{"formula": "4H-silicon carbide", "case": "Cr replacing C (Cr_{C}), 4H, Cr_C(k), q = +1, 3 unpaired spins, relaxed to an off-site Cr_i–V_C-like geometry, no phonon–carrier scattering, orientational average", "xc": "HSE06 (partly with r2SCAN force constants) + T-matrix and Boltzmann transport", "remark": "the same calculation in r2SCAN missed its lab check on dopants that give free carriers; the defect's scattering is probably a little low; leaves out scattering by the defect's spin or reorientation; from a small supercell, whose images affect the defect strongly", "defect density required to reduce the lattice thermal conductivity by 10% at 300 K [cm^-3]": 1.7e+18, "defect density required to reduce the lattice thermal conductivity by 50% at 300 K [cm^-3]": 3.2e+19}
{"formula": "gas-phase dissociative ionization e⁻ + GeH2MeCl → GeHMeCl + H⁺ + 2 e⁻", "xc": "CCSD(T)//ωB97X-D3(BJ)", "remark": "not checked against measurements", "reaction threshold energy from thermochemistry at 0 K [eV]": 17.17}
{"formula": "gas-phase dissociation allyl⁻ → C2H3 + CH2⁻", "case": "parent molecule: allyl radical", "xc": "ωB97M-V//ωB97X-D3(BJ)", "remark": "not checked against measurements", "dissociation energy at 0 K [eV]": 5.18}
{"formula": "K2Hg7", "sg": "No. 164", "case": "cell and coordinates from the r²SCAN meta-GGA", "xc": "r2SCAN with spin–orbit coupling + Boltzmann transport with a constant mean free path", "remark": "the same calculation in r2SCAN missed its lab check", "ordinary low-field Hall coefficient RH for B ∥ a at 295 K (negative for electrons) [×10⁻¹⁰ m³/C]": -2.13, "295 K low-field ordinary Hall coefficient (B along c, electrons negative, holes positive) [×10⁻¹⁰ m³/C]": 2.95, "orientation-averaged normal Hall coefficient at 295 K (low field, negative for n-type conduction) [×10⁻¹⁰ m³/C]": -0.441}
{"formula": "pentatitanium trisilicide (Ti5Si3)", "sg": "No. 193", "case": "(10-10)-oriented surface, outer planes as cut: Si2/Si2/Ti2/Ti2 at depths of 0.0/1.4/1.8/2.3 Å", "xc": "r2SCAN+rVV10//rev-vdW-DF2", "remark": "not checked against measurements", "vacuum work function [eV]": 5.2, "measured": "Ti5Si3 (P63/mcm): work function 3.71 eV"}
{"formula": "Si-N bond breaking by F⁻(aq) in SiCN modeled as a Si(OH)3-N(CH3)2 cluster", "case": "with 3 extra explicit water molecules and 1 M etchant, via an associative route", "xc": "r2SCAN-D4/SMD//B3LYP-D4", "remark": "this method missed its lab check", "free energy of the pre-reaction complex with respect to the isolated reactants at 25 °C [kJ mol⁻¹]": 3.3, "activation free energy from the separated reactants to the first transition state (Si–F bond formation) at 25 °C [kJ mol⁻¹]": 38.4, "Gibbs free energy change for forming the intermediate adduct from the separated reactants at 25 °C [kJ mol⁻¹]": -5.6, "ΔG_TS2 relative to the free reactants (Si-N breaking, T = 25 °C) [kJ mol⁻¹]": -2.8, "Gibbs energy ΔG of the post-reactive complex relative to the reactants at infinite separation (25 °C) [kJ mol⁻¹]": -33.6}
{"formula": "gas-phase dissociative electron attachment e⁻ + SiPhCl3 → SiPhCl2 + Cl⁻", "xc": "ωB97M-V//ωB97X-D3(BJ)", "remark": "not checked against measurements", "reaction threshold energy from thermochemistry at 0 K [eV]": 1.23}
{"formula": "free-standing (10-11) film of 6 cation layers cut from hexagonal (P-3m1) La2O3", "case": "pristine surface, indexed using lattice parameters 3.9, 3.9 and 6.1 Å", "xc": "one-shot HSE06 on r2SCAN+rVV10 orbitals and geometries", "remark": "not checked against measurements; the k-mesh can miss a band edge", "IP (average of both sides) [eV]": 3.08, "EA (average of both surfaces) [eV]": 0.86, "calculated band gap (counting any surface states) [eV]": 2.2}